DFT results

At the GGA-PBEsol level, Mo2SnN [R3m, rhombohedral] (remark: without LO-TO splitting) shows a highest optical phonon frequency at Γ of 464 1/cm.
According to HSE, InYO2 [R-3m, rhombohedral] has a computed band-gap energy of 0.00 eV.